| crystal | space group | case | theory | remark | result |
|---|---|---|---|---|---|
| amorphous GeSe | - | reaction Ge-Ge + HF → Ge-F + H-Ge of one molecule with one Ge-Ge bond, at one 2.5 Å bond picked for a low product, with the attacked Ge bonded to 3 Se and 1 Ge, and the leaving Ge to 4 Ge at angles of 82°, 107° and 112° to the bond | transition-state theory on r2SCAN+rVV10 | not checked against measurements; a learned potential made the glass; may be several orders of magnitude too high; no tunnelling or back reaction | log10 of the rate constant in s⁻¹ (once the molecule is beside the bond, 25 °C) -5.1; log10 of the rate per bond in s⁻¹ (in equilibrium with the gas at 1 bar, 25 °C) -13.5 |
| wurtzite AlN | P63mc | Ca on Al's site next to Zr on Al's site, in its lowest form at each charge | HSE | not checked against measurements | relaxation volume (charge 0) 20.4 Å³; slope of the formation energy with tensile biaxial strain in the (001) plane (charge 0) -514 meV/%; slope of the formation energy with tensile strain under uniaxial stress along [100] (charge 0) -182 meV/% |